Computed values

compound	symmetry	functional	bulk modulus [GPa]
Sr2Cu(OH)6	P21/c	r²SCAN+rVV10	69
orthorhombic CuSiO₃	Pmma	r²SCAN+U	50